Simulation summary

MoZrN2 (P-6m2), on the lattice of HfZrN2
functional: LDA
density of states within about 0.2 eV of the Fermi level: 0.674 states/eV per atom
mean Fermi velocity: 3.283 10⁵ m/s

Sr2ScTaO6 (C2/c), +1.5% biaxial strain in the (001) plane
functional: PBEsol
energy relative to the unstrained cell: 5.261 meV/atom
mean in-plane stress, positive in tension: 4.555 GPa

ordered RbTa0.5Nb0.5O3 (Fm-3m), at 2.5 GPa
functional: HSE06@PBE
calculated band gap: 3.66 eV

Ag11CuSn4 (Fmm2), +3% biaxial strain in the (010) plane, other dimensions held
functional: r²SCAN
mean distance to the nearest neighbour: 2.941 Å
shortest distance from Ag to its first shell of neighbours: 2.891 Å
longest distance from Ag to its first shell of neighbours: 3.193 Å

Ni2HgSi (P4/mmm), at 4 GPa
functional: PBE
change in volume: -2.734 %

MgZnF4 (I41/amd), at 5 GPa
functional: PBE
change in volume: -3.994 %

fcc silver, at 7.5 GPa
functional: LDA
density of states within about 0.2 eV of the Fermi level: 0.263 states/eV per atom
mean Fermi velocity: 14.17 10⁵ m/s
Drude plasma energy (mean over directions): 9.221 eV
resistivity times mean free path, ρλ (mean over directions): 8.316 10⁻¹⁶ Ω m²
experiment: Ag (Fm-3m) at ambient pressure: plasma energy = 9.2 eV (Drude plasma energy)

BaSnP2O8 (C2/m), +0.8% uniaxial strain along [001]
functional: LDA
remark: doubtful: it includes the strain energy of another functional's geometry
energy relative to the unstrained cell: 0.798 meV/atom

ordered CuAl0.5Ga0.5O2 (P-3m1)
functional: PBE
remark: doubtful
hole mass (harmonic mean over directions): 4.126 m_e

Ga4AlP5 (Cm), +2% biaxial strain in the (001) plane
functional: GFN1-xTB (tight binding)
energy relative to the unstrained cell: 6.666 meV/atom
mean in-plane stress, positive in tension: 2.345 GPa

SrPbRu2O6 (Imm2)
functional: HSE06
calculated band gap: 0.00 eV

GeSi2O6 (C222), +2% uniaxial strain along [001]
functional: LDA
energy relative to the unstrained cell: 1.349 meV/atom
uniaxial stress, positive in tension: 1.612 GPa

CO2 (carbon dioxide) (P43212)
functional: PBEsol
density: 3.218 g/cm³
mean distance to the nearest neighbour: 1.374 Å
lattice constant a: 4.029 Å
lattice constant c: 5.596 Å
mean distance from the C site to its 4 nearest neighbours: 1.396 Å
experiment: CO2 (cubic, Pa-3): density = 1.56 g/cm³ (194 K)

La3CoTiO8 (Cmcm)
functional: PBE+U
lattice constant a: 6.051 Å
lattice constant b: 17.12 Å
lattice constant c: 7.387 Å

EuPtBi (P-6m2), at 2 GPa
functional: PBEsol
volume: 23.5 Å³ per atom

In2Al2S5O (C2), +2% uniaxial strain along [100], other dimensions held
functional: HSE06@PBE
calculated band gap: 1.58 eV

NbWTiVO8 (Cm)
functional: LDA
volume: 11.9 Å³ per atom

ordered Hf0.75Zr0.25Mo2 (R3m)
functional: PET-OMAD-S (machine-learned potential)
elastic constant C44: 42.45 GPa

Cr3TaCN3 (P3m1), -1.6% uniaxial strain along [0001]
functional: PBEsol
density of states within about 0.2 eV of the Fermi level: 0.420 states/eV per atom
energy relative to the unstrained cell: 5.219 meV/atom
uniaxial stress, positive in tension: -11.96 GPa

Sc2PCl3 (P4/mmm), -1.5% uniaxial strain along [110]
functional: PET-MAD-S 1.6 (machine-learned potential)
energy relative to the unstrained cell: 1.818 meV/atom
uniaxial stress, positive in tension: -1.710 GPa

Mn2SnS4 (Cmmm), -2.4% biaxial strain in the (001) plane
functional: WC
magnetic moment: 0.00 μB per atom

ordered Mg0.5Zn0.5O (P3m1), -1.5% uniaxial strain along [1-100]
functional: HSE06@PBE
calculated band gap: 3.44 eV
experiment: Mg0.5Zn0.5O (alloy): band gap = 4.5 eV (film)

HfRuSi4 (Amm2), at 4 GPa
functional: PBE
remark: doubtful
density of states within about 0.2 eV of the Fermi level: 0.135 states/eV per atom

LuAuH2F2 (R3m)
functional: SevenNet-0+D3(BJ) (machine-learned potential)
remark: doubtful: it relaxed to a cell whose proportions differ from the given one's by over 8%
volume: 15.8 Å³ per atom